Simulation summary

| Formula | System | Method | Remark | min. E_f over sites (charge state +1) [eV] |
|---|---|---|---|---|
| interstitial H in amorphous Ga-Zn oxide (Ga:Zn = 5:1) | 174-atom sample no. 7, Fermi level at the conduction band minimum, against ½H2 | DD-PBE0 | a learned potential made the glass; not checked against measurements | 0.38 |